Computed values

bilayer of α-In2Se3-type In2S3 (fourfold side up) on α-In2Se3-type In2S3 (fourfold side down) in AbBcA AbCcA stacking, sites lettered from the bottom, anions in capitals | LDA (remark: not checked against measurements) | energy relative to AbBcA BcAaB stacking: 88.45 meV per unit cell | van der Waals gap (distance between facing atomic planes): 3.638 Å